formula	system	theory	remark	most stable charge state for EF at the valence band maximum of monolayer MoS2 [e]	energetically favored charge state for a Fermi energy at the bottom of the conduction band of single-layer MoS2 [e]
V_S near the h-BN/1L-MoS2 interface	interface 1, 1.5 Å deep in the monolayer MoS2	r²SCAN+rVV10	one site in one model; shallow levels aren't counted; the defect moves or rebonds away from this site; includes a wider rearrangement of the stack; a broken-symmetry spin state	0.00	-1
(V_S + 2H) defect near the interface of amorphous HfO2 with a MoS2 monolayer	interface 1, 1.5 Å deep in the monolayer MoS2	TASK	one site in one model; shallow levels aren't counted; the passivant doesn't stay bonded at the defect; its depth differs with its charge; a broken-symmetry spin state	2	0.00
(V_S + 2F) defect near the interface of amorphous Al2O3 with a MoS2 monolayer	interface 1, 1.5 Å deep in the monolayer MoS2	HSE06+D3(BJ)	one site in one model; shallow levels aren't counted; includes a wider rearrangement of the stack; its depth differs with its charge	0.00	-2